Simulation summary

MACE-MPA-0 (machine-learned potential) run on Cu4BN2Cl (space group P4/mmm, tetragonal) finished: Hill-averaged shear modulus G_H = 17.49 GPa, Hill-averaged Young's modulus = 48.60 GPa, elastic tensor component C11 = 133.0 GPa, elastic tensor component C12 = 65.14 GPa, elastic tensor component C13 = 44.22 GPa, elastic tensor component C33 = 100.4 GPa
PET-MAD-S 1.6 (machine-learned potential) run on In2AlN3 (space group Immm, orthorhombic), on the lattice of Sc2AlN3 finished: Hill-averaged shear modulus G_H = 166.2 GPa, Hill-averaged Young's modulus = 421.6 GPa, Poisson's ratio (Hill) = 0.268, isotropic aggregate V_P = 8.105 km/s, isotropic aggregate V_S = 4.562 km/s, Debye temperature from elastic wave velocities = 693.5 K